Simulation summary

Task: estimate the DFT-HSE06 result for CaHg2 [Imma] (remark: doubtful).
Answer: volume 26 Å³/atom